formula	case	functional	distance from the phosphorus centre to a ligand oxygen atom [Å]	θ_O-P-O [deg]
gaseous P(OEt)3⁺	doublet, cation of: triethoxyphosphine	ωB97X-D3(BJ)	1.550	109